First-principles data

crystal, space group, case, theory, "largest orbital moment on one atom, in size [μB]"
PtMn, P4/mmm, "ε_[100] = +1.5%, uniaxial", PBEsol+SOC, 0.039
Magnéli phase V9O17, -, (001) in-plane biaxial strain of +1.5%, r²SCAN+SOC, 0.024
TiCo3CuAl, Amm2, -, PBEsol+SOC, 0.081
C10H10FeN4O10, P-1, at 4.5 GPa, rev-vdW-DF2+SOC, 0.156
Nb3MnFe2, P4/mmm, -, PBEsol+SOC, 0.027
Ag2Cu2O3, I4_1/amd, P = 9 GPa, PBEsol+SOC, 0.004
TiBrI2, Ama2, -, PBEsol+SOC, 0.025